{"compound": "junction between CdSe and InSb0.3125P0.6875 (substrate: InAs0.9375Sb0.0625(110))", "method": "HSE06+SOC", "calculated bandgap of InSb0.3125P0.6875 [eV]": 0.534}
{"compound": "GaN/In0.375Al0.5Ga0.125N on ZnO(0001)", "method": "HSE06+SOC", "remark": "the electron barrier from the first layer into the second missed its lab check", "calculated bandgap of In0.375Al0.5Ga0.125N [eV]": 2.704}